Calculated properties

We ran r2SCAN+rVV10 on a gain peak (mostly the N-H stretch of weakly hydrogen-bonded NH bonded to two Si) in the infrared difference spectrum (after less before, reacting groups only, field normal to the surface, 20 cm-1 line width) of the step N-H* + HfCl4 → N-HfCl3* + HCl on β-Si3N4(0001) surface terminated with 6.0 NH2 and 6.0 NH per nm² (1.5 nm² per periodic cell) (remark: not checked against measurements; the product may have lower forms) and found that its increase in infrared intensity per cell (equivalent single line of the same height) is 13 km/mol.

We ran RPBE//r2SCAN+rVV10 on the reaction AlCl3(g) + H* → AlCl2* + HCl(g) (exchange with a surface group; the molecule's Cl atom bonds to the surface group's H atom, and the rest of the molecule stays on the surface) at a surface N adatom on H-covered InN(0001)-2×2 with N adatoms (1.30 nm² cell) (remark: not checked against measurements) and found that its binding energy before reaction (negative if bound) is -2.00 eV, its reaction energy from separated reactants to separated products is 0.63 eV, its reaction energy ΔE, separated reactants → adsorbed products (before desorption) is 0.58 eV and its energy needed to release the adsorbed product into the gas phase is 0.05 eV.

When a substitutional Hf impurity at the Ge site adjacent to a substitutional F impurity at the O site in hexagonal germanium dioxide (defect charge of +1) is calculated with r2SCAN (remark: such values missed their lab check), the defect-induced change in the 2p binding energy of one germanium atom 4.5 Å from the center of the defect (initial-state model, relative to the perfect crystal) is 1.34 eV, the initial-state ΔEB(Ge 2p), defective minus perfect crystal, for a single atom 4.8 Å from the defect centre (lower signed value of 2 site types there) is 0.83 eV, the Ge 2p BE shift vs. defect-free bulk in the initial-state approximation (single atom 4.8 Å from the defect centre, higher-valued of 2 environments at this distance) is 0.93 eV, the defect-induced change in the 1s binding energy of one oxygen atom 4.8 Å from the center of the defect (initial-state model, relative to the perfect crystal) is 0.81 eV and the defect-induced change in the 1s binding energy of one oxygen atom 6.1 Å from the center of the defect (initial-state model, relative to the perfect crystal) is 1.01 eV.

When a substitutional Hf impurity at the Y site adjacent to a substitutional Ge impurity at the Y site in cubic yttrium oxide (charge -1, spin 1/2, on the Y site with 6 O at a mean 2.28 Å and the Y site with 6 O at a mean 2.28 Å, about C1 symmetry, nucleus: Y with 6 O at 2.20 to 2.35 Å, 3.42 Å from the atom with the most spin) is calculated with HSE06 (remark: the isotropic part lacks core polarization), the isotropic part of the ⁸⁹Y hyperfine tensor is -9.29 MHz and the A_dip(⁸⁹Y) (A∥ = A_iso + 2A_dip) is -1.63 MHz.

When Rh(chd) adsorbed on Rh(100) (chd: 1,3-cyclohexadiene) is calculated with rev-vdW-DF2 (remark: this method missed its lab check), the ΔEf (vs. Rh(s), CH4(g), H2(g)) is 4.80 eV.

We ran r2SCAN+rVV10 on an orthorhombic (Pca2_1) ZrO2(111) ferroelectric capacitor with Ru(0001) electrodes at zero bias (6 cation planes thick, hcp Ru strained to fit the film, abrupt single-domain model, polarization counted from cubic fluorite, with 1/2 O removed and 1/2 F added for each outermost cation at its top interface, polarized away from the top interface) (remark: not checked against measurements) and found that its Φn(top interface) − Φn(stoichiometric top interface) is -0.22 eV.

When one Pb atom on free-standing monolayer 1H-MoS2 with two neighbouring empty S columns is calculated with r2SCAN+rVV10 (remark: not checked against measurements), the out-of-plane migration barrier through the layer from the landing site is 3.41 eV.

When an O atom (bonded to 4 Zn; 2.95 Å from the defect) at an O vacancy with one H 2.5 Å away (charge -1; as H on metal; the missing O was bonded to 2 In and 2 Zn; the metals nearest to the vacant site are In at 1.6 Å, In at 1.9 Å, In at 2.5 Å, Zn at 2.5 Å and Zn at 2.8 Å) in amorphous indium gallium zinc oxide with an atomic ratio of In:Ga:Zn = 5:1:6 is calculated with r2SCAN (remark: not checked against measurements; a learned potential made the glass; it may ionize in a larger cell; metals trap two of the electrons, and in HSE06 such forms are almost never as stable as charge +1; includes a lasting rearrangement of the glass; without the cell's charged background, about 0.2 eV higher per unit of positive charge; with the core hole its sign may differ), the initial-state O 1s core-level shift (CLS) from the mean O binding energy in the defect-free film is -0.09 eV and the initial-state oxygen 1s core-electron binding energy minus that of the same atom without the defect is 0.01 eV.

We ran r2SCAN+rVV10 on the reaction As-As + HF → As-F + H-As of one molecule with one As-As bond in glassy As2Se3 (at one typical 2.51 Å bond, attacked As bonded to 2 Se and 1 As, leaving As bonded to 2 Se and 1 As at 94° and 101° to the bond) (remark: not checked against measurements; a learned potential made the glass) and found that its initial-state energy (molecule next to the bond) referenced to the free gas and the bare glass is -0.30 eV.

When the gas-phase ion-pair formation e⁻ + YPhCl2 → YCl2⁺ + Ph⁻ + e⁻ is calculated with ωB97M-V//ωB97X-D3(BJ) (remark: not checked against measurements), the 0 K thermochemical limit for the reaction is 8.94 eV.

When the reaction Cu(hfac)(cod)* → Cu(cyclo[CH2CH2CHCHCH2CHCHCH])(hfac)* + H* on Al-terminated θ-CuAl2(001) precovered with 1.6 hfac per nm² (1.83 nm² cell, cod: 1,5-cyclooctadiene, hfac: hexafluoroacetylacetonate) is calculated with RPBE//rev-vdW-DF2 (remark: the barrier may be far too high, as the path may not begin at the reactant's lowest pose; the surface itself rearranges; the layer rearranges into a higher form than its reference, and a lower one may exist; the barrier may be too low, as DFT didn't follow the whole path), the saddle-point energy with respect to the gaseous reactant is 2.01 eV.

When a free-standing (111) nanofilm (thickness 1.8 nm) of nickel in Fm-3m (thickness of 9 atomic planes) is calculated with RPBE on rescaled PBEsol geometries, the electronic density of states at the Fermi energy, N(EF) is 1.71 states/(eV atom).

We ran HSE06 on r2SCAN geometries on an O atom (of a hydroxyl; neighbours Ga at 1.98 Å (which has 4 O), In at 2.17 Å (6 O); H at 0.978 Å; 0.98 Å from the defect) at interstitial H (charge -1; as a hydroxyl; nearest metals Ga at 2.4 Å, In at 2.5 Å, In at 2.8 Å, In at 3.0 Å and In at 3.6 Å) in amorphous indium gallium zinc oxide with an atomic ratio of In:Ga:Zn = 3:2:1 (remark: such values missed their lab check; a learned potential made the glass; it may ionize in a larger cell; metals trap two of the electrons, and in HSE06 such forms are almost never as stable as charge +1; the sign means little, as η is near 1) and found that its ¹⁷O quadrupolar coupling constant C_Q is 6.10 MHz and its asymmetry parameter η of the electric field gradient tensor is 0.83.

We ran r2SCAN on tantalum interstitial in amorphous Si3N4 (q = 0, ensemble mean over amorphous models, lowest-energy site in each) (remark: this method missed its lab check; a learned potential made the glass; the guest binds to a flaw of the glass in some cells; charge or spin leaves the guest in some cells) and found that its shortest Ta–X distance (X = any atom) is 2.06 Å.

When the band of the rock of CH3 bonded to C (the highest in wavenumber of 5 such; one mode per cell) at the reacting site after the step O-HfCl3* + tBuOH → O-HfCl2(OtBu)* + HCl (earlier: HfCl4 binds at O-H and loses Cl as HCl) on α-cristobalite SiO2(101) with 4.9 single silanols per nm² (1.6 nm² cell) is calculated with rev-vdW-DF2 (remark: such values missed their lab check in r2SCAN+rVV10; the product may have lower forms), the harmonic frequency ω is 1152 cm-1.

When the gas-phase reaction Ru(cyclo[CHCHCHCHN])(EtCp) + C6H5OH → Ru(OC6H5)(cyclo[CHCHCHCHN]) + EtCpH (second reactant: a molecular model of a phenolic hydroxyl; surface modeled: an oxidised carbon mask, or a resist; EtCpH: 1-ethylcyclopentadiene) is calculated with ωB97X-D3(BJ), the R_Ru–C (reacting bond in reactant 1) is 2.16 Å, the Mayer bond order of the reacting Ru-C bond in the first reactant is 2.51, the Ru Hirshfeld charge (first reactant) is 0.31 e, the R_H–O (reacting bond in reactant 2) is 0.96 Å and the Mayer bond order of the second reactant's reacting hydrogen–oxygen bond is 0.96.

When a P-site vacancy adjacent to a substitutional Mg impurity at the In site in ZB indium phosphide (spin-1/2 defect with charge +1 in a roughly C_3v configuration) is calculated with HSE06 (remark: this charge is never the stable one), the combined contribution of all indium atoms to the net spin magnetisation is 0.67 electrons, the combined contribution of all magnesium atoms to the net spin magnetisation is 0.05 electrons and the combined contribution of all phosphorus atoms to the net spin magnetisation is 0.28 electrons.

We ran PBEsol on a random distribution of Mg on the Al sublattice of scandium trialuminide in Pm-3m (Al-site fraction 16%, overall site fraction 12.0/100) and found that its minimum Mg–Mg nearest-neighbor distance is 2.92 Å, its minimum interatomic distance r_min for Mg-Sc pairs is 2.87 Å, its minimum interatomic distance r_min for Mg-Al pairs is 2.87 Å, its minimum Sc–Sc nearest-neighbor distance is 3.95 Å, its minimum interatomic distance r_min for Sc-Al pairs is 2.81 Å and its minimum Al–Al nearest-neighbor distance is 2.84 Å.

When the reaction HBr* → Br* + H* on Sc/Si-terminated ScSi(010) (axes c < a < b) is calculated with optB88-vdW//rev-vdW-DF2 (remark: not checked against measurements), the reaction energy for separately adsorbed reactants and products is -2.70 eV.

When a Ga atom (bonded to 4 O at 1.87 to 1.94 Å) in amorphous gallium-zinc oxide (2:1 Ga:Zn) (defect-free, melt-quenched sample 6) is calculated with r2SCAN with semicore states (remark: such values missed their lab check; a learned potential made the glass), the ⁷¹Ga quadrupolar coupling constant C_Q is 33.0 MHz.

When a substitutional Ir impurity at the Al site in sapphire (alumina) (charge -3, spin 1/2, about C1 symmetry, nucleus: Al with 6 O at 1.89 to 2.08 Å, 2.56 Å from the atom with the most spin) is calculated with DD-PBE0 on HSE06 geometries (remark: this charge is never the stable one; the isotropic part lacks core polarization), the a_iso(²⁷Al) is 28.1 MHz and the ²⁷Al anisotropic hyperfine constant b (A∥ = a + 2b) is 4.45 MHz.

When an interstitial C atom in ordered inverse spinel zinc orthostannate in P4122 is calculated with HSE06, the distance between C and its nearest neighbor O in the +4 charge state is 1.28 Å, the distance between C and its nearest neighbor O in the +2 charge state is 1.28 Å and the distance between C and its nearest neighbor O in the 0 charge state is 1.24 Å.

We ran HSE06 on a Ge atom (bonded to 2 Si at 2.40 Å and 1 Ge at 2.58 Å; 2.1 Å from the defect's centre; 2.1 Å into the Si0.5Ge0.5 from the interface) at a Ge vacancy (charge 0; 0.7 Å into the Si0.5Ge0.5 from the interface) in a stack of pseudomorphic Si0.5Ge0.5 layer on the Si(001) substrate (remark: one small model of the interface; includes a wider rearrangement of the stack; atoms move off their sites) and found that its net charge on Ge from ground-state IAO population analysis is -0.06 e.

We ran LAK on r2SCAN geometries on an O atom (bonded to 1 In and 3 Zn; 3.92 Å from the defect) at interstitial H (charge -1; as a hydroxyl; nearest metals Zn at 2.5 Å, Zn at 2.7 Å, In at 2.8 Å, In at 2.8 Å and In at 2.9 Å) in amorphous indium-zinc oxide (5:1 In:Zn) (remark: such values missed their lab check; a learned potential made the glass; it may ionize in a larger cell; metals trap two of the electrons, and in HSE06 such forms are almost never as stable as charge +1) and found that its ¹⁷O quadrupolar coupling constant C_Q is 2.65 MHz.